Calculated properties

Calculations on an Al atom (bonded to 6 O at 1.84 to 2.05 Å; 0.1 Å into the amorphous ZrO2 from the interface) in a stack of a-ZrO2-coated a-Al2O3 with r2SCAN ΔSCF on HSE06 geometries (remark: atoms' shifts narrowly missed their lab check; one small model of the interface; the frozen core made Al's shifts 12% off in test molecules; includes this model's interface dipole) yield an Al 2p CLS vs. mean BE inside a-Al2O3 of -0.35 eV.
With r2SCAN with semicore states, we obtain for an In atom (bonded to 5 O at 2.08 to 2.25 Å) in low-density a-InGaZnO4 (ρ = 5.24 g/cm³) (defect-free, quenched sample 7) (remark: such values missed their lab check, which had only other elements; a learned potential made the glass) a quadrupole coupling constant C_Q of ¹¹⁵In of 239 MHz.
With r2SCAN+rVV10, we obtain for the SiH4/β-Si3N4(0001) adsorption system, bare surface (coverage 0.67 per nm², intact) (remark: the surface is metastable, as it has a lower form; at best metastable, as a reacted form is lower in r2SCAN+rVV10) a shortest bond from adsorbate H to surface Si of 1.64 angstrom and a maximum adsorption-induced Si–H bond length change of 0.095 angstrom.
Calculations on a short-circuited Ti(0001)/Hf0.5Zr0.5O2(111)/Ti(0001) capacitor with a polar Pca2_1 film (6 cation planes thick, ordered alloy, hcp Ti strained to fit the film, abrupt single-domain model, polarization counted from cubic fluorite) with RPBE on r2SCAN+rVV10 geometries (remark: not checked against measurements; the electrode is strained by up to 7.9%; an electrode reconstructed) yield an out-of-plane electric field E_film (negative if opposed to the polarization P) of 0.7 MV/cm.
With HSE06-D3(BJ)//r2SCAN+rVV10, we obtain for the etch step *Hf + *OH + HF(g) → *Hf-F + H2O(g) (HF turning OH into H2O) on amorphous HfO2 (6.7 OH/nm²) (1.19 nm² cell) (remark: not checked against measurements; a better way to the gas may need less; one patch of a glass that a learned potential made; other bonds change too) an energy to desorb the gaseous product of 0.85 eV.
With HSE06 on r2SCAN+rVV10 geometries, we obtain for ZrO2 (polar orthorhombic Pca2₁) doped with La on 6.25% of the cation sublattice and charge-balanced by vacancies on 1.56% of O sites (stress-free, one quasi-random Zr30La2O63 cell, uniform polarization reversal with the polar and spacer layers swapping roles) (remark: not checked against measurements) an activation barrier for ferroelectric switching of 34.6 meV per formula unit.
Calculations on TS2 for aqueous Si–O hydrolysis of Si(OSiH3)3-OSiH3 (SiO2 cluster model) by H2O (3 further explicit waters, in pure water, associative path; at this point: H transfer) with B3LYP-D4/C-PCM yield a d(Si–O) for the bond to the leaving group of 1.755 angstrom and a magnitude of the imaginary vibrational frequency of 253 cm-1.
Calculations on an In atom (bonded to 6 O; 3.99 Å from the defect) at an O vacancy holding one H (charge +1; as H on metal; the missing O was bonded to 3 In; nearest metals In at 2.1 Å, In at 2.1 Å, In at 2.1 Å, Ga at 3.5 Å and In at 3.8 Å) in amorphous indium gallium zinc oxide with an atomic ratio of In:Ga:Zn = 3:1:1 with DFT (r2SCAN) (remark: such values missed their lab check, which had only other elements; a learned potential made the glass) yield a quadrupole coupling constant C_Q of ¹¹⁵In of -209 MHz and an asymmetry parameter η of the electric field gradient tensor of 0.85.
Calculations on the gas-phase dissociative electron attachment e⁻ + AlMe2(GeH3) → AlMe(GeH3)⁻ + CH3 with r2SCAN-D4//ωB97X-D3(BJ) (remark: not checked against measurements) yield a 0 K thermochemical threshold energy of 1.86 eV.
Calculations on a vacancy of Zr in HfZrO4 (Pc) (polar orthorhombic phase, Hf and Zr in alternate (001) planes, charge -2, atom: O with 1 O at 1.49 Å, 1 Zr at 2.13 Å and 2 Hf at 2.22 to 2.80 Å, 2.1 Å from the defect) with DFT (r2SCAN) yield a net Bader charge on O in the ground state of -0.77 e and a shift in the QTAIM atomic charge of O from its value in the defect-free crystal of 0.55 e.
Calculations on the reaction Al(N(CH3)2)(acac)* → Al(N(CH3)2)* + acac* on Al/Co-terminated CoAl(110) (acac: acetylacetonate) with rev-vdW-DF2 (remark: this method missed its lab check; DFT didn't follow the whole path) yield a forward barrier Ea,fwd, referenced to the adsorbed reactant of 0.97 eV.
Calculations on a neutral Na atom interacting with a neutral Tc atom in vacuum (lowest electronic state found, spin-unrestricted) with scalar-relativistic PBE0 (remark: unlike r2SCAN's) yield a N↑ − N↓ at 0.2 Å separation of 2.
With ωB97M-V//ωB97X-D3(BJ), we obtain for gaseous Fe(CO)3(NH3) (name: amminetricarbonyliron) (remark: not checked against measurements; a ground state's spin is unsure) an adiabatic IE of 6.07 eV.
With scalar-relativistic r2SCAN, we obtain for a neutral Cr atom interacting with a neutral Tc atom in vacuum (lowest electronic state found, head-on collision, by centre-of-mass energy) (remark: not checked against measurements; r2SCAN's free Tc atom has a configuration that isn't the lowest in CCSD(T)) a turning-point distance for a collision energy of 1 eV of 1.552 angstrom, a turning-point distance for a collision energy of 3 eV of 1.485 angstrom, a turning-point distance for a collision energy of 10 eV of 1.360 angstrom, a turning-point distance for a collision energy of 30 eV of 1.202 angstrom and a turning-point distance for a collision energy of 100 eV of 0.991 angstrom.
Calculations on direct dissociation of CF* to adsorbed C and adsorbed F over Rh(211) with harmonic transition-state theory on rev-vdW-DF2 (remark: this method missed its lab check on barriers) yield a log10 of the rate constant of the forward reaction in s⁻¹ at 200 °C of 5.8, a log10 of the rate constant of the forward reaction in s⁻¹ at 300 °C of 7.1, a log10 of the rate constant of the forward reaction in s⁻¹ at 400 °C of 8.0 and a 300 °C reverse rate constant per site at unit coverages, log10(k/s⁻¹) of 1.2.
With scalar-relativistic PBE0, we obtain for a neutral Mn atom interacting with a neutral Sn atom in vacuum (lowest electronic state found, relative to the separate atoms) (remark: not checked against measurements) a V(r = 1.3 Å) of 45.87 eV, a V(r = 1.4 Å) of 30.25 eV, a V(r = 1.5 Å) of 19.71 eV, a V(r = 1.6 Å) of 12.77 eV, a V(r = 1.8 Å) of 4.771 eV and a V(r = 2 Å) of 1.005 eV.
Calculations on a C atom (in C8H24N4Ta; bonded to 3 H and N; one of 8 alike) of the adsorbed product of the step Ta(NMe2)5 → Ta(NMe2)4* + NMe2* on pristine ruthenium (0001) substrate (coverage 0.99 per nm²) with PBEsol ΔSCF on r2SCAN+rVV10 geometries (remark: its lab check passed, but had no case like this; the product may have lower forms) yield a C 1s binding energy (referenced to the Fermi level, calibrated to one measured line) of 285.57 eV.
With ωB97X-D3(BJ), we obtain for the transition state of the gas-phase protolysis ZrF4 + HCl → ZrClF3 + HF (singlet path) a forming H–F bond length of 1.21 angstrom and a Mayer's bond order for the nascent hydrogen-fluorine bond of 0.37.
With DFT (r2SCAN), we obtain for a Ga atom (bonded to 4 O; 2.55 Å from the defect) at interstitial H (charge -1; as a hydroxyl; nearest metals Ga at 2.4 Å, In at 2.4 Å, Ga at 2.6 Å, Ga at 2.7 Å and Ga at 3.3 Å) in amorphous indium gallium zinc oxide with an atomic ratio of In:Ga:Zn = 1:4:1 (remark: such values missed their lab check; a learned potential made the glass; metals trap two of the electrons, and in HSE06 such forms are almost never as stable as charge +1; includes a lasting rearrangement of the glass) a ⁷¹Ga quadrupolar coupling constant C_Q of -20.7 MHz and an asymmetry parameter η of the electric field gradient tensor of 0.61.
Calculations on tetrakis(ethylmethylamido)hafnium adsorbed on a full inhibitor layer of acetic acid (bound by AcOH → C2H3O2* + ½ H2; 6.7 per nm²), less one molecule per cell, on clean (111) surface of copper (1.48 nm² cell) with transition-state theory on r2SCAN+rVV10 (remark: not checked against measurements; with estimated vibrations) yield a common logarithm of k_des in s⁻¹ for the molecularly adsorbed species leaving intact at 150 °C of 12.4.
Calculations on the gas-phase dissociation PhCF3 → Ph + CF3 (parent molecule: trifluoromethylbenzene) with ωB97M-V//ωB97X-D3(BJ) (remark: not checked against measurements) yield a bond dissociation energy at 0 K of 4.80 eV.
Calculations on a free-standing (100) film of 6 cation layers cut from antipolar orthorhombic (Pbca) ZrO2 (indexed on a 10.1 × 5.3 × 5.1 Å cell, with 2 × (O replaced by 2 F) on each face per 27 Å² cell) with HSE06 on r2SCAN+rVV10 geometries (remark: this method missed its lab check; the k-mesh can miss a band edge) yield an ionisation energy from the bulk band edge (mean of both faces) of 8.86 eV.
With HSE06-D3(BJ)//r2SCAN+rVV10, we obtain for the etch step (*Si)2(*SiF)GeF + HF(g) → (*Si)2GeF2 + *SiHF (HF breaking the Ge-Si dimer bond) on Si0.5Ge0.5(100)-(2×1) with its dimer atoms each bearing one F (at a site where one Ge atom starts bonded to F at 1.74, Si at 2.40, Si at 2.41, Si at 2.46 Å, 1.22 nm² cell) (remark: not checked against measurements; one random arrangement of the alloy) an E_ads of the reactant prior to reaction (more negative = stronger binding) of -0.33 eV and a reaction energy relative to the separated reactants of -0.60 eV.
With r2SCAN+rVV10, we obtain for one NO molecule in a-SiO2 after densification (at one cell's lowest site, centred 2.58 Å from the nearest atom of the undisturbed glass, closest contact N to O 2.68 Å, at rest) (remark: the glass is a bond-switching model; the search can miss sites where the gas takes an electron or reacts) a harmonic wavenumber ν̃ of the highest-frequency guest mode in a rigid glass matrix of 1970 cm-1, a 2nd highest harmonic normal-mode frequency of the gas species with the glass network fixed of 210 cm-1, a 3rd highest harmonic frequency of the guest (host atoms fixed) of 190 cm-1, a 4th highest harmonic frequency of the guest (host atoms fixed) of 160 cm-1, a 5th highest harmonic frequency of the guest (host atoms fixed) of 130 cm-1 and a 6th highest harmonic frequency of the guest (host atoms fixed) of 80 cm-1.
Calculations on the gas-phase reaction TiI4 + H2 → TiHI3 + HI with CCSD(T)//PBE0-D3(BJ) (remark: not checked against measurements) yield a single-step enthalpy of the transition state relative to separated reactants at 298 K of 170.1 kJ/mol.
Calculations on the gas-phase dissociative ionization e⁻ + AlCl(NEtMe) → Al(NEtMe)⁺ + Cl + 2 e⁻ with PBE0-D3(BJ)//ωB97X-D3(BJ) (remark: not checked against measurements) yield a 0 K thermochemical threshold energy of 11.03 eV.
With r2SCAN ΔSCF on HSE06 geometries, we obtain for a Si atom (bonded to 1 O at 1.64 Å, 2 N at 1.76 to 1.82 Å and 1 Si at 2.44 Å; 1.3 Å into the amorphous SiO2 from the interface) in a stack of SiO2/Si(001) structure after nitridation (remark: atoms' shifts narrowly missed their lab check; one small model of the interface; the frozen core made Si's shifts 12% too large in test molecules; includes this model's interface dipole) a ΔBE(Si 2p) vs. the mean in the Si interior of 2.78 eV.
Calculations on In on Al's site in alpha-Al2O3 (R-3c) (charge +1, spin 1/2, about C1 symmetry, nucleus: Al with 6 O at 1.85 to 1.97 Å, 3.33 Å from the atom with the most spin) with DD-PBE0 on HSE06 geometries (remark: the isotropic part lacks core polarization) yield an isotropic ²⁷Al HFCC of -10.3 MHz and a b(²⁷Al) = (A∥ − A_iso)/2 of 0.69 MHz.
With rev-vdW-DF2, we obtain for AbA-BcB-CbC-AcA-stacked 4-layer MoSe2 (sites lettered from the bottom, anions in capitals) (remark: not checked against measurements) an atom-averaged electrostatic potential of layer 2 minus that of layer 1 (counting from the bottom) of -42.8 mV, an atom-averaged electrostatic potential of layer 3 minus that of layer 2 (counting from the bottom) of 0.0 mV and an atom-averaged electrostatic potential of layer 4 minus that of layer 3 (counting from the bottom) of 42.8 mV.
Calculations on a H interstitial neighboring a H interstitial in MgO (magnesium monoxide) (Fm-3m) (charge 0, C3v symmetry, local vibrational mode: the 4th highest of 4, mainly a rattling of the whole H2 molecule) with DFT (r2SCAN) (remark: the structure may be metastable in r2SCAN; the structure changed as it relaxed) yield a harmonic isotopic wavenumber shift for H → D substitution at both H sites of the defect of -219.8 cm-1, a harmonic H/D frequency ratio with both H atoms of the defect replaced by D of 1.247 and a Δω_harm (¹⁶O → ¹⁸O at a nearby O site) of -11.4 cm-1.
With rev-vdW-DF2, we obtain for the reaction SiCl2N(C(CH3)(NCH3))(CH3)* → Me-amd* + SiCl2* on Si-terminated IrSi(011) (axes b < a < c) (Me-amd: N,N'-dimethylacetamidinate) (remark: this method missed its lab check) a forward barrier Ea,fwd, referenced to the adsorbed reactant of 0.57 eV.
Calculations on gaseous (CH2SiH2)2 (name: 1,3-disilacyclobutane) with ωB97X-D3(BJ) yield a Hirshfeld charge on each CH2 group of -0.19 e and a Hirshfeld charge on each SiH2 group of 0.19 e.